Computed values

Calculations on the asymmetric 61.9° grain boundary (1 -5 5)/(-7 -1 1) (Σ17) in bcc Ta with PBEsol + SOC + Landauer transport (remark: the same calculation in r2SCAN missed its lab check; may depend on the cell's size; may not be converged) yield a specific resistance of 0.725 fΩ m², a mean electron reflection probability (incident from the (1 -5 5) grain) of 55.6 %, a mean electron reflection probability (incident from the (-7 -1 1) grain) of 56.9 % and a Landauer conductance per area of 0.7758 ×10¹⁵ S/m². With LAK + Landauer transport, we obtain for the Σ13 (31-40)[0001] symmetric tilt grain boundary in AlB2-type TiB2 (remark: the same calculation in r2SCAN missed its lab check on pure metals' clean boundaries) a specific resistance of 2.75 fΩ m², a mean electron reflection probability of 49.8 % and a Landauer conductance per area of 0.1813 ×10¹⁵ S/m².